Task: estimate the PET-OMat-S+D3(BJ) (machine-learned potential) result for In₃Se₂S (P3m1, #156).
Answer: compression modulus 25 GPa

Task: estimate the HSE06 hybrid DFT result for BaLiZnAl (R3m, #160).
Answer: average DOS within approximately ±0.2 eV of the Fermi level 0.325 states/eV per atom and average Fermi velocity 5.559 10⁵ m/s

Task: estimate the vdW-DF result for Ni₆AlS₂ (I4mm, #107).
Answer: average DOS within approximately ±0.2 eV of the Fermi level 0.600 states/eV per atom

Task: estimate the MACE-MPA-0+D3(BJ) (machine-learned potential) result for ZnTiO₃ (zinc metatitanate) (Pnma, #62).
Answer: compression modulus 195 GPa

Q: What does MS-B86bl give for Sr₂TaO₄ (I4/mmm, #139) (+3% strain along [100], no Poisson relaxation)?
A: The average DOS within approximately ±0.2 eV of the Fermi level is 0.380 states/eV per atom, the energy relative to the unstrained structure is 9.956 meV/atom and the tension-positive uniaxial stress is 7.000 GPa.

Task: estimate the MS-B86bl result for In₃Al₂B₃P₈ (P222, #16) ((010) plane strained biaxially by +1%).
Answer: mean atomic volume 19.0 Å^3/atom

Task: estimate the optPBE-vdW result for YCoZn4 (F-43m) (at 10 GPa) (remark: doubtful: the gap is so narrow that the bands may be inverted).
Answer: electron band mass 0.81 m_0

Task: estimate the DFT (PBEsol) result for Ti2FePd9 (P4/mmm) (+1.5% shear strain between [001] and [100]).
Answer: magnetization M 0.37 μB per atom

Task: estimate the HSE06 hybrid DFT result for Cu₂ZnHfSe₃Te (Cm, #8).
Answer: theoretical minimum direct band gap 1.448 eV

Q: What does HSE06 hybrid DFT give for ordered In₀.₅Al₀.₅Te (I-42d, #122)?
A: The theoretical band-gap energy is 1.80 eV.

Q: What does rVV10 give for C₄Cl₆Ge₂O₄Ru (P2₁/c, #14) (pressurized to 1 GPa) (remark: doubtful)?
A: The harmonic average of the effective mass of holes over crystal directions is 3.710 m_0.

Task: estimate the r2SCAN meta-GGA result for CoCu₅Ni₂ (I4/mmm, #139).
Answer: average DOS within approximately ±0.2 eV of the Fermi level 0.647 states/eV per atom, spin polarization ratio near the Fermi energy -28.97 %, polycrystalline shear modulus in the Voigt-Reuss-Hill approximation 65.65 GPa, Hill Young's modulus E_H 175.2 GPa, C11 226.2 GPa and C12 140.1 GPa

Q: What does PET-OMAD-S (machine-learned potential) give for Rb3KIn4Bi4H4 (R3m)?
A: The lowest optical-branch frequency at the BZ center (negative for an imaginary mode) is 28.87 1/cm.

Task: estimate the DFT (PBEsol) result for Cr₂InC (P6₃/mmc, #194).
Answer: volumetric mass density 7.816 g cm⁻³, mean nearest-neighbour distance 2.184 Å, lattice parameter a 2.955 Å, cell length c 12.96 Å and mean Cr-site bond distance (CN = 3) 1.967 Å

Q: What does HSE06 hybrid DFT give for CuAlF₆ (P-3, #147) ((0001) plane strained biaxially by -2.4%) (remark: doubtful)?
A: The theoretical band-gap energy is 3.54 eV.

Task: estimate the TPSS result for Ca₂MgPt₄Al₃ (P-4m2, #115).
Answer: theoretical band-gap energy 0.00 eV

Q: What does r2SCAN meta-GGA give for ScBiO₃ (P-1, #2)?
A: The volumetric mass density is 6.841 g cm⁻³, the mean nearest-neighbour distance is 2.115 Å, the lattice parameter a is 6.479 Å, the lattice constant b is 6.850 Å, the cell length c is 7.374 Å and the mean distance between the O site and its first-shell neighbors is 2.270 Å.

Task: estimate the r2SCAN meta-GGA result for Sc₂CoNiZn₂ (C2/m, #12).
Answer: mean atomic volume 14.8 Å^3/atom

Task: estimate the PET-MAD-S 1.6 (machine-learned potential) result for ScTiPbN (P-3m1, #164).
Answer: compression modulus 113 GPa

Q: What does HSE06 hybrid DFT give for Na₃Mn₂BiO₆ (C2, #5) ((001) plane strained biaxially by +0.75%)?
A: The magnetization M is 0.00 μB per atom.

Task: estimate the DFT (PBEsol) result for CrIr (P4/mmm, #123).
Answer: volumetric mass density 15.87 g cm⁻³, mean nearest-neighbour distance 2.614 Å, lattice parameter a 2.645 Å, cell length c 3.653 Å and mean Ir-site bond distance (CN = 12) 2.624 Å

Q: What does HSE06 hybrid DFT give for PtI₂Br (C2/c, #15) ((001) plane strained biaxially by -1%)?
A: The largest I–ligand distance in the first coordination shell is 3.362 Å.

Task: estimate the r2SCAN+rVV10 result for C₁₀H₈BrP₃O₂ (P2₁/m, #11) (remark: doubtful: it includes the strain energy of another functional's geometry).
Answer: formation energy from the elements -0.15 eV atom⁻¹

Task: estimate the r2SCAN meta-GGA result for Nb₆Mo₅Pt (Immm, #71).
Answer: volumetric mass density 10.24 g cm⁻³, mean nearest-neighbour distance 2.769 Å, lattice parameter a 4.550 Å, lattice constant b 6.433 Å, cell length c 13.65 Å and mean Pt-site bond distance (CN = 14) 2.982 Å